| crystal | space group | case | theory | result |
|---|---|---|---|---|
| Li₂SiF₆ | No. 150 | (101̄0) facet | DFT-r2SCAN | surface formation energy 0.52 J m-2 |
| Fe₃PtAl₃Si | No. 146 | - | DFT-r2SCAN | D_calc 7.56 g/cm³; formation energy with respect to competing phases 137 meV per atom; atomisation energy per atom 4.78 eV/atom; N(E_F) 0.40 per eV per atom |